Computed values

crystal, case, functional, remark, result
(110)Si/SiO₂ structure, added Cl atom (bonded to 1 Si at 2.03 Å; 2.4 Å into the amorphous SiO2 from the interface) at a Si dangling bond (backed by two O and one Si) with added Cl (charge 0; 1.8 Å into the amorphous SiO2 from the interface) in a stack, HSE06 ΔSCF, atoms' shifts narrowly missed their lab check; one small model of the interface, "Cl 2p3/2 BE (vs. Si VBM, calibrated to one measured peak) 198.74 eV"
bare Pd(111), "Cl atom (bonded to 3 Pd of the surface) of the adsorbed product of the step MoCl5 → MoCl4* + Cl*, coverage 0.95 per nm²", RPBE ΔSCF on r2SCAN+rVV10 geometries, "its lab check passed, but had no case like this; may be in another magnetic state; the product may have lower forms", "Cl 2p3/2 binding energy (referenced to the Fermi level, calibrated to one measured line) 198.04 eV"
wurtzite (B4) ZnO with a bare (101̄0) surface, "Cl atom (bonded to 2 Zn of the surface; Cl-surface Zn 2.20 to 2.52 Å) of the adsorbed product of the step TiCl3* → TiCl2* + Cl* (earlier: TiCl4 dissociates at its bond to Cl), 0.75 nm⁻² coverage", PBEsol ΔSCF on r2SCAN+rVV10 geometries, "its lab check passed, but had no case like this; the product may have lower forms", "E_B(Cl 2p3/2) (adsorbate-free surface E_vac = 0, calibrated to one experimental line) 203.92 eV"
amorphous HfO2 with 6.7 OH per nm², "Cl atom (in Cl2Hf; bonded to Hf; accepting an H bond from O) of the adsorbed product of the step O-H* + O-HfCl3* → (O)2HfCl2* + HCl (earlier: HfCl4 binds at O-H and loses Cl as HCl), coverage 0.84 per nm²", HSE06 ΔSCF on r2SCAN+rVV10 geometries, "its lab check passed, but had no case like this; one small patch, and a learned potential made the glass; the product may have lower forms", "E_B(Cl 2p3/2) (adsorbate-free surface E_vac = 0, calibrated to one experimental line) 203.04 eV"
Ir(111) surface with a 1/4 ML (2×2) oxygen overlayer in fcc hollow sites, "Cl atom (bonded to Si) of intact adsorbed SiCl2, 0.98 nm⁻² coverage", r2SCAN ΔSCF on r2SCAN+rVV10 geometries, "its lab check passed, but had no case like this; a bond of the surface opens", "Cl 2p3/2 binding energy (referenced to the Fermi level, calibrated to one measured line) 198.78 eV"
pristine β-Si₃N₄(0001), "Cl atom (in Cl2HSi; bonded to Si) of reacted SiHCl3 (split into Cl2HSi (on N and Si) and Cl (on Si)), 0.67 nm⁻² coverage", HSE06 ΔSCF on r2SCAN+rVV10 geometries, "its lab check passed, but had no case like this; the surface is metastable, as it has a lower form; other products may be lower", "E_B(Cl 2p3/2) (adsorbate-free surface E_vac = 0, calibrated to one experimental line) 206.04 eV"
pristine C54 TiSi₂(001), "Cl atom (bonded to Ti of the surface) of reacted SiMe2Cl2 (split into C2H6ClSi (on Si and Ti) and Cl (on Ti)), 0.64 nm⁻² coverage", r2SCAN ΔSCF on r2SCAN+rVV10 geometries, "its lab check passed, but had no case like this; the thin slab distorts; the surface is metastable, as it has a lower form; other products may be lower", "Cl 2p3/2 binding energy (referenced to the Fermi level, calibrated to one measured line) 198.15 eV"
clean CoSi₂(111) surface with Si–Co–Si trilayer termination, "Cl atom (bonded to Si and Co of the surface; one of 2 alike) of intact adsorbed SnCl4, 0.91 nm⁻² coverage", PBEsol ΔSCF on r2SCAN+rVV10 geometries, "its lab check passed, but had no case like this; partly dissociated, with a bond stretched by over 18%; at best metastable, as a reacted form is lower", "Cl 2p3/2 binding energy (referenced to the Fermi level, calibrated to one measured line) 198.90 eV"